At the rev-vdW-DF2 level, Ga substituting for Pt in 1T-PtSe2 in P-3m1 (1 in 9) shows a substitution energy of 0.0 eV.
According to PET-OMat-S (machine-learned potential), a Ga dopant on a B site (9-fold site) in Ba₂Pd₅B₄ (barium palladium boride) in C2/m (substitution level 1/12) has a substitution energy of 0.5 eV.
At the PBEsol level, an Al dopant on a B site in orthorhombic B₂Ru (substitution level 1/16) shows a substitution energy of 2.0 eV.
According to TM, an Au dopant on a Pt site (9-fold site) in HfPt₂NiSi₄ (hafnium platinum nickel silicide) in Pm (substitution level 1/8) (remark: doubtful: it includes the strain energy of another functional's geometry) has a substitution energy of 1.5 eV.
At the PET-OMat-S+D3(BJ) (machine-learned potential) level, Si substituting for Ge in K2Cu2GeS4 in P2/c (1 in 4) shows a substitution energy of -1.0 eV.
At the PET-OMAD-S (machine-learned potential) level, a Ta dopant on a Cu site in L12 Au₃Cu (substitution level 1/8) shows a substitution energy of 0.2 eV.
According to PBEsol, a Ti dopant on a Sc site in Sc-Pt-Zn compound ScPt₂Zn₃ in P6/mmm (substitution level 1/6) has a substitution energy of 1.2 eV.
At the r2SCAN+SOC level, a Sn dopant on a Ga site (site 1 of 3) in Sc₄Ga₃Ge (scandium gallium germanide) in Pmm2 (substitution level 1/12) (remark: doubtful: it includes the strain energy of another functional's geometry) shows a substitution energy of 0.1 eV.
At the r2SCAN+rVV10 level, a Co dopant on a Cu site in Ca-Pt-Cu compound Ca₂Pt₃Cu in R-3m (substitution level 1/4) shows a substitution energy of 0.4 eV.
At the PBEsol level, a Ti dopant on a Hf site (next to 2 Au, 6 Hf and 5 Zn) in Hf-Au-Zn compound Hf₄AuZn₃ in Pmm2 (substitution level 1/16) shows a substitution energy of 0.2 eV.
At the AM05 level, a Si dopant on a P site (site 2 of 3) in As₃Ga₇NP₃ in Cm (substitution level 1/9) (remark: doubtful: it includes the strain energy of another functional's geometry) shows a substitution energy of 1.6 eV.
At the r2SCAN level, a Pb dopant on a Ga site (5-fold site) in Eu-Cu-Ga compound EuCuGa₃ in I4mm (substitution level 1/15) (remark: not the ground state) shows a substitution energy of 0.8 eV.
At the PBEsol level, S substituting for O (site 4 of 4) in LaBiO4 in P21/c (1 in 16) shows a substitution energy of 2.3 eV.
At the SG4 level, an Al dopant on a Sn site (next to 2 Ge and 2 Si) in GeSi₉Sn₂ in P1 (substitution level 1/4) (remark: doubtful: it includes the strain energy of another functional's geometry) shows a substitution energy of 0.1 eV.
At the r2SCAN+rVV10 level, a Zn dopant on a Ge site (9-fold site) in Y₅Ge₃ (yttrium germanide) in Fmmm (substitution level 1/12) shows a substitution energy of 1.5 eV.
According to r2SCAN+rVV10, a Mg dopant on a Cu site in Cu₂F₂SSeSr₂ in P4mm (substitution level 1/8) has a substitution energy of 0.5 eV.
At the vdW-DF-cx level, Sb substituting for Sn in Ba2ZnSn in P21/m (1 in 8) (remark: doubtful: it includes the strain energy of another functional's geometry) shows a substitution energy of -0.7 eV.
According to r2SCAN, a Te dopant on a Br site in BrCuO₂Sr₂ in R-3m (substitution level 1/4) has a substitution energy of 3.1 eV.
At the r2SCAN+rVV10 level, a Pb dopant on an Al site in Al₂O₃ (aluminum oxide) in Pbcn (substitution level 1/16) (remark: doubtful: the cell isn't fully relaxed) shows a substitution energy of 8.5 eV.
At the HSE06 level, a Hg dopant on an In site in In-Bi compound InBi in P-6m2 (substitution level 1/18) (remark: doubtful) shows a substitution energy of -0.1 eV.
At the LDA level, Ga substituting for Al (6-fold site) in Ca2Al2O5 in Ima2 (1 in 8) (remark: doubtful: it includes the strain energy of another functional's geometry) shows a substitution energy of 3.3 eV.
According to BEEF-vdW, a C dopant on a N site in As₃Ga₅NP in Imm2 (substitution level 1/5) (remark: doubtful: it includes the strain energy of another functional's geometry) has a substitution energy of 1.7 eV.
According to HSE06+D3(BJ), a Sb dopant on a Sn site (site 2 of 2) in PtS₃Se₃Sn₂ in P3m1 (substitution level 1/8) has a substitution energy of 1.2 eV.
At the PET-OMat-S (machine-learned potential) level, K substituting for Ba in BaCu2O2 in I41/amd (1 in 6) shows a substitution energy of 2.1 eV.
At the optB88-vdW level, a Sc dopant on a Hf site (6-fold site) in Hf-Rh compound Hf₂Rh in Fd-3m (substitution level 1/16) (remark: doubtful: it includes the strain energy of another functional's geometry) shows a substitution energy of -0.1 eV.
According to r2SCAN+rVV10, a Sb dopant on a Sn site in K₂PbSn₂Se₄ (potassium lead tin selenide) in C2/m (substitution level 1/12) (remark: doubtful) has a substitution energy of 1.2 eV.
At the r2SCAN level, a Sn dopant on a Ga site (site 2 of 2) in AlGa₃P₂Sb₂ in Cmm2 (substitution level 1/12) shows a substitution energy of 1.5 eV.
At the r2SCAN level, an O dopant on a H site in a sheet of ClHLu (substitution level 1/8) (remark: doubtful) shows a substitution energy of -5.1 eV.
According to LDA, a Ga dopant on an Al site (5-fold site) in Ba-Au-Al compound BaAuAl₆ in P4/mmm (substitution level 1/24) (remark: doubtful: it includes the strain energy of another functional's geometry) has a substitution energy of -0.5 eV.
According to BLYP, W substituting for V in V2MoIr in Fm-3m (1 in 16) (remark: doubtful: it includes the strain energy of another functional's geometry) has a substitution energy of 1.0 eV.
At the PBEsol level, a Cl dopant on a Br site in BrCs₂HfI₅ in I4mm (substitution level 1/4) shows a substitution energy of -0.4 eV.
At the LDA level, a Re dopant on a W site (site 1 of 3) in Ta-W-Mo compound Ta₃W₃Mo in Cm (substitution level 1/12) (remark: doubtful: it includes the strain energy of another functional's geometry) shows a substitution energy of -0.3 eV.